DFT results

Calculations on tetrakis(dimethylamido)hafnium adsorbed on a full inhibitor layer of FC6H4NH2 (bound by FC6H4NH2 + OH* → C6H5NF* + H2O; 3.3 per nm²) on non-crystalline HfO2 with 6.7 surface OH groups per square nanometer (1.19 nm² cell, gas at 10 Pa) with transition-state theory on rev-vdW-DF2//r2SCAN+rVV10 (remark: not checked against measurements; one patch of a glass that a learned potential made; with estimated vibrations) yield a base-10 logarithm of the equilibrium fractional coverage of the intact adsorbate at 250 °C, without reactions of -8.9.